Fr3RbCuAg3 (No. 69) by DFT-HSE06 => ΔH_f 0.23 eV atom⁻¹
LaRhCuZn (No. 160) by r²SCAN+SOC (remark: doubtful: it includes the strain energy of another functional's geometry) => ΔH_f -0.47 eV atom⁻¹
CsKHgTe (No. 93) by DFT-r2SCAN => ΔH_f -0.92 eV atom⁻¹
FrAsH (No. 12) by PET-MAD-S 1.6 (machine-learned potential) (remark: doubtful: it relaxed to a cell whose proportions differ from the given one's by over 8%) => ΔH_f -0.34 eV atom⁻¹